First-principles data

* Sr2MgAu3In4 [P-4m2]: r2SCAN meta-GGA bare Drude plasma energy 5.52 eV, smallest eigenvalue of the unscreened plasma frequency tensor 4.93 eV, lowest plasmon energy 10.79 eV, plasmonic quality factor −ε_1/ε_2 at 633 nm 0.67, opaque-surface solar absorptance α_sol 33 %, daylight transmission at 10 nm thickness 39 %
* Mg3Ga [P63/mmc]: r2SCAN meta-GGA bare Drude plasma energy 6.89 eV, smallest eigenvalue of the unscreened plasma frequency tensor 6.77 eV, lowest plasmon energy 12.25 eV, plasmonic quality factor −ε_1/ε_2 at 633 nm 0.80, opaque-surface solar absorptance α_sol 20 %, daylight transmission at 10 nm thickness 12 %
* ZnAg₃Y₂ [Pmm2]: r2SCAN meta-GGA bare Drude plasma energy 4.52 eV, smallest eigenvalue of the unscreened plasma frequency tensor 4.03 eV, lowest plasmon energy 11.54 eV, plasmonic quality factor −ε_1/ε_2 at 633 nm 1.2, opaque-surface solar absorptance α_sol 29 %, daylight transmission at 10 nm thickness 42 %
* Ni₂SmAs₂ [P4/nmm]: r2SCAN meta-GGA bare Drude plasma energy 3.99 eV, smallest eigenvalue of the unscreened plasma frequency tensor 3.24 eV, lowest plasmon energy 17.84 eV, opaque-surface solar absorptance α_sol 45 %, daylight transmission at 10 nm thickness 26 %, spectral width of the indefinite-permittivity range 0.00 eV
* Ag₄Ca₃Sr [Pmm2]: r2SCAN meta-GGA bare Drude plasma energy 4.29 eV, smallest eigenvalue of the unscreened plasma frequency tensor 3.74 eV, lowest plasmon energy 8.21 eV, plasmonic quality factor −ε_1/ε_2 at 633 nm 1.1, opaque-surface solar absorptance α_sol 30 %, daylight transmission at 10 nm thickness 44 %
* Cu3Ag2Zn4 [C2/m]: r2SCAN meta-GGA bare Drude plasma energy 9.16 eV, smallest eigenvalue of the unscreened plasma frequency tensor 8.79 eV, lowest plasmon energy 10.08 eV, plasmonic quality factor −ε_1/ε_2 at 633 nm 2.2, opaque-surface solar absorptance α_sol 18 %, daylight transmission at 10 nm thickness 40 %
* RuCaGe₃ [I4mm]: r2SCAN meta-GGA bare Drude plasma energy 4.25 eV, smallest eigenvalue of the unscreened plasma frequency tensor 4.01 eV, lowest plasmon energy 16.74 eV, plasmonic quality factor −ε_1/ε_2 at 633 nm 0.39, opaque-surface solar absorptance α_sol 40 %, daylight transmission at 10 nm thickness 29 %
* Y3Mg3PdAu2 [P-62m]: r2SCAN meta-GGA bare Drude plasma energy 3.81 eV, smallest eigenvalue of the unscreened plasma frequency tensor 3.18 eV, lowest plasmon energy 9.66 eV, plasmonic quality factor −ε_1/ε_2 at 633 nm 0.42, opaque-surface solar absorptance α_sol 35 %, daylight transmission at 10 nm thickness 29 %
* BaRh2Si [Pmmn]: r2SCAN meta-GGA bare Drude plasma energy 3.22 eV, smallest eigenvalue of the unscreened plasma frequency tensor 2.03 eV, lowest plasmon energy 17.10 eV, opaque-surface solar absorptance α_sol 48 %, daylight transmission at 10 nm thickness 27 %, spectral width of the indefinite-permittivity range 0.00 eV
* Au₂AgBa₃ [Cmmm]: r2SCAN meta-GGA bare Drude plasma energy 4.90 eV, smallest eigenvalue of the unscreened plasma frequency tensor 4.49 eV, lowest plasmon energy 8.96 eV, opaque-surface solar absorptance α_sol 49 %, daylight transmission at 10 nm thickness 50 %, spectral width of the indefinite-permittivity range 0.00 eV
* GaVNi₂ [P4/mmm]: r2SCAN meta-GGA bare Drude plasma energy 4.42 eV, smallest eigenvalue of the unscreened plasma frequency tensor 4.22 eV, lowest plasmon energy 14.60 eV, opaque-surface solar absorptance α_sol 42 %, daylight transmission at 10 nm thickness 20 %, spectral width of the indefinite-permittivity range 0.00 eV
* GaPt₃Y₂Ge₄ [P4̄m2]: r2SCAN meta-GGA bare Drude plasma energy 4.13 eV, smallest eigenvalue of the unscreened plasma frequency tensor 2.25 eV, lowest plasmon energy 16.07 eV, opaque-surface solar absorptance α_sol 45 %, daylight transmission at 10 nm thickness 25 %, spectral width of the indefinite-permittivity range 0.00 eV
* RuNdAsO [P4/nmm]: r2SCAN meta-GGA bare Drude plasma energy 2.68 eV, smallest eigenvalue of the unscreened plasma frequency tensor 0.34 eV, lowest plasmon energy 16.15 eV, opaque-surface solar absorptance α_sol 61 %, daylight transmission at 10 nm thickness 27 %, spectral width of the indefinite-permittivity range 0.30 eV
* Ga₄Rh₂RuY [R3̄m]: r2SCAN meta-GGA bare Drude plasma energy 3.93 eV, smallest eigenvalue of the unscreened plasma frequency tensor 2.00 eV, lowest plasmon energy 17.59 eV, plasmonic quality factor −ε_1/ε_2 at 633 nm 0.03, opaque-surface solar absorptance α_sol 46 %, daylight transmission at 10 nm thickness 27 %
* PtCu9Au2 [P4/mmm]: r2SCAN meta-GGA bare Drude plasma energy 6.28 eV, smallest eigenvalue of the unscreened plasma frequency tensor 6.14 eV, plasmonic quality factor −ε_1/ε_2 at 633 nm 0.92, opaque-surface solar absorptance α_sol 26 %, daylight transmission at 10 nm thickness 32 %, spectral width of the indefinite-permittivity range 0.00 eV
* Ti3CoAl2C [Fd-3m]: r2SCAN meta-GGA bare Drude plasma energy 1.62 eV, lowest plasmon energy 18.41 eV, opaque-surface solar absorptance α_sol 46 %, daylight transmission at 10 nm thickness 27 %, average interband ε₂ between 800 and 2500 nm 36
* PtPd₂Fe₃ [Cmmm]: r2SCAN meta-GGA bare Drude plasma energy 6.40 eV, smallest eigenvalue of the unscreened plasma frequency tensor 6.23 eV, plasmonic quality factor −ε_1/ε_2 at 633 nm 0.28, opaque-surface solar absorptance α_sol 36 %, daylight transmission at 10 nm thickness 19 %, spectral width of the indefinite-permittivity range 0.00 eV
* CuNi₃Sr₂Ge₂ [P3m1]: r2SCAN meta-GGA bare Drude plasma energy 4.97 eV, smallest eigenvalue of the unscreened plasma frequency tensor 0.80 eV, lowest plasmon energy 12.24 eV, plasmonic quality factor −ε_1/ε_2 at 633 nm 0.28, opaque-surface solar absorptance α_sol 43 %, daylight transmission at 10 nm thickness 43 %
* SnRh₂Ca₈ [C2/m]: r2SCAN meta-GGA bare Drude plasma energy 2.20 eV, smallest eigenvalue of the unscreened plasma frequency tensor 1.90 eV, lowest plasmon energy 9.67 eV, plasmonic quality factor −ε_1/ε_2 at 633 nm 0.20, opaque-surface solar absorptance α_sol 47 %, daylight transmission at 10 nm thickness 38 %
* AlNi₃Ca₂As₄ [P4̄m2]: r2SCAN meta-GGA bare Drude plasma energy 3.30 eV, smallest eigenvalue of the unscreened plasma frequency tensor 2.10 eV, lowest plasmon energy 16.79 eV, opaque-surface solar absorptance α_sol 53 %, daylight transmission at 10 nm thickness 36 %, spectral width of the indefinite-permittivity range 0.00 eV
* Al₆Ga₁₂In [R3̄m]: r2SCAN meta-GGA bare Drude plasma energy 5.88 eV, smallest eigenvalue of the unscreened plasma frequency tensor 5.54 eV, lowest plasmon energy 13.98 eV, plasmonic quality factor −ε_1/ε_2 at 633 nm 1.7, opaque-surface solar absorptance α_sol 13 %, daylight transmission at 10 nm thickness 10 %
* AcAsO [Cmcm]: r2SCAN meta-GGA bare Drude plasma energy 3.45 eV, smallest eigenvalue of the unscreened plasma frequency tensor 0.31 eV, lowest plasmon energy 2.09 eV, energy width of the transparent range above the plasmon 0.54 eV, opaque-surface solar absorptance α_sol 65 %, daylight transmission at 10 nm thickness 89 %
* PdTiHf₂ [P4/mmm]: r2SCAN meta-GGA bare Drude plasma energy 3.18 eV, lowest plasmon energy 12.69 eV, plasmonic quality factor −ε_1/ε_2 at 633 nm 0.48, opaque-surface solar absorptance α_sol 41 %, daylight transmission at 10 nm thickness 28 %, spectral width of the indefinite-permittivity range 0.00 eV
* Ir₂Hf₃Si₃ [Cmcm]: r2SCAN meta-GGA bare Drude plasma energy 3.38 eV, smallest eigenvalue of the unscreened plasma frequency tensor 3.30 eV, lowest plasmon energy 20.74 eV, opaque-surface solar absorptance α_sol 51 %, daylight transmission at 10 nm thickness 27 %, spectral width of the indefinite-permittivity range 0.00 eV